{"compound": "CaMn2O4", "space_group": "Fddd", "method": "r2SCAN+U shifted to the HSE06 gap", "refractive index along the a axis at 589 nm": 2.15, "b-axis refractive index at 589 nm": 2.24, "c-axis refractive index at 589 nm": 1.88, "measured": "CaMn2O4 (marokite, Pbcm): refractive index = 2.42 (single crystal, at 589 nm, greatest principal value, approximate value)"}